{"compound": "BaSrH3Br", "space_group": "C2/m, No. 12", "method": "HSE06", "remark": "doubtful: it includes the strain energy of another functional's geometry", "mixing energy relative to Ba2H3Br and Sr2H3Br in the P-3m1 structure [meV per atom]": 6.436}